r2SCAN predicts that intermetallic VCrMn2 in P4/mmm has an average partial charge on vanadium by Bader partitioning of 0.57 e, an average partial charge on chromium by Bader partitioning of 0.12 e and an average partial charge on manganese by Bader partitioning of -0.34 e.
r2SCAN gives Hf3O in P6322 a ħω_p of 2.80 eV, an rms band velocity at the Fermi level of 2.95 ×10⁵ m/s, an interconnect figure of merit ρλ of 20.3 ×10⁻¹⁶ Ω m², a smallest principal plasma frequency of 2.01 eV, a largest principal plasma frequency of 3.93 eV and a product of bulk resistivity and mean free path (ρ_0λ) along the optimal axis of 10.3 ×10⁻¹⁶ Ω m².
HSE06 predicts that TlVAsI6 in P312 has a calculated smallest valence-to-conduction band separation at the same k-point of 2.34 eV and a calculated E_g^SOC of 2.13 eV.
r2SCAN+rVV10 gives potassium plutonium titanium telluride (K4Pu3TiTe8) in R-3m a local magnetic moment on Pu of 4.98 μB and a local magnetic moment on Ti of 0.99 μB.